Na2LiVBr6 (space group R3, rhombohedral) by r2SCAN+U+rVV10 -> valence-band effective DOS at 300 K 5.1e+20 cm^-3, splitting between the top valence band and the next same-spin band 0.01 eV, separation of the valence-band edges of the two spin channels 0.29 eV
K2NpBr6 (space group P-31m, trigonal) by r2SCAN+rVV10 -> valence-band effective DOS at 300 K 6.4e+20 cm^-3, splitting between the top valence band and the next same-spin band 0.00 eV, separation of the valence-band edges of the two spin channels 0.66 eV